[r2SCAN meta-GGA] cubic Ag2O [Pn-3m], self-trapped hole (remark: no self-trapped carrier was found): self-trapping energy EST = 0.00 eV
[r2SCAN meta-GGA] kyawthuite (BiSbO4), self-trapped hole (STH): self-trapping energy EST = 0.43 eV, Et − Ev = 1.44 eV, energy cost of the lattice distortion = 1.01 eV, hopping energy barrier E_hop = 0.06 eV
[r2SCAN+rVV10] SnLi2Se3 [Cc, #9], self-trapped hole (STH): self-trapping energy EST = 0.15 eV, Et − Ev = 1.05 eV, energy cost of the lattice distortion = 0.90 eV, hopping energy barrier E_hop = 0.11 eV
[r2SCAN+rVV10] HgBaSe2 [Pmc21, #26], self-trapped electron polaron (remark: no self-trapped carrier was found): self-trapping energy EST = 0.00 eV